DFT results

[SevenNet-0 (machine-learned potential)] Mn2FeSi [Fm-3m], neutral V(Si), pure-element reservoirs, 32-atom supercell (remark: not the ground state): defect formation enthalpy ΔH_f = 2.3 eV
[DFT (PBE)] CdO [F-43m], neutral Cd interstitial, 32-atom cell, O-rich: defect formation enthalpy ΔH_f = 3.6 eV
[DFT (PBEsol)] Ge2Sn [P-3m1], neutral Ge(Sn), supercell size: 24 atoms, chemical potential limit: Sn-rich (remark: doubtful: it includes the strain energy of another functional's geometry): defect formation enthalpy ΔH_f = -0.2 eV
[PET-OMat-S (machine-learned potential)] CdMnSe2 [C2/m], neutral Mn(Cd), pure-element reservoirs, 32-atom supercell (remark: doubtful): defect formation enthalpy ΔH_f = 0.3 eV
[PBE+D3(BJ)] W2SSe3 [P3m1], neutral W vacancy (next to 3 S and 3 Se), 24-atom cell, from the pure elements: defect formation enthalpy ΔH_f = 5.3 eV
[DFT-LDA] η2-AlCu, neutral V(Al) (next to 3 Al and 8 Cu), supercell size: 30 atoms, chemical potential limit: Cu-rich (remark: doubtful: it includes the strain energy of another functional's geometry): defect formation enthalpy ΔH_f = 1.8 eV
[PET-OMat-S+D3(BJ) (machine-learned potential)] Li2BrI [P3m1], neutral Br vacancy, 36-atom cell, from the pure elements: defect formation enthalpy ΔH_f = 4.4 eV
[SevenNet-0 (machine-learned potential)] Ti4Nb3Al9 [P4/mmm], neutral V(Al) (next to 8 Al and 4 Ti), pure-element reservoirs, 32-atom supercell: defect formation enthalpy ΔH_f = 1.6 eV
[DFT (PBEsol)] Hf2ZrTiO8 [Pm], neutral V(Hf) (site 1 of 2), pure-element reservoirs, 24-atom supercell (remark: doubtful: it includes the strain energy of another functional's geometry): defect formation enthalpy ΔH_f = 16.5 eV
[DFT (PBEsol)] Ta3NbC4 [I4/mmm], neutral Ta vacancy (site 2 of 2), 32-atom cell, from the pure elements (remark: doubtful): defect formation enthalpy ΔH_f = 4.8 eV
[SCAN] Mg4AlSb [R-3m], neutral V(Mg) (10-fold site), pure-element reservoirs, 24-atom supercell (remark: doubtful: it includes the strain energy of another functional's geometry): defect formation enthalpy ΔH_f = 1.1 eV
[MACE-MPA-0 (machine-learned potential)] Be5CdO6 [Cm], neutral V(O) (site 5 of 6), pure-element reservoirs, 36-atom supercell: defect formation enthalpy ΔH_f = 5.5 eV
[DFT (PBEsol)] trigonal tellurium [P3121], neutral V(Te), pure-element reservoirs, 27-atom supercell: defect formation enthalpy ΔH_f = 0.9 eV [experimental value: Te (P3121): vacancy formation energy 0.8 eV (single crystal, approximate, from quenched-in acceptor concentration attributed to vacancies, quenching)]
[PET-OMat-S (machine-learned potential)] RuCoAl2 [Fm-3m], neutral V(Al), pure-element reservoirs, 32-atom supercell: defect formation enthalpy ΔH_f = 4.0 eV
[DFT (PBEsol)] Mg3ZnSi4N8 [P1], neutral N(i), pure-element reservoirs, 32-atom supercell: defect formation enthalpy ΔH_f = 4.3 eV
[r2SCAN meta-GGA] K3AuGe4 [Pmmn], neutral V(Au), pure-element reservoirs, 32-atom supercell (remark: doubtful): defect formation enthalpy ΔH_f = 1.4 eV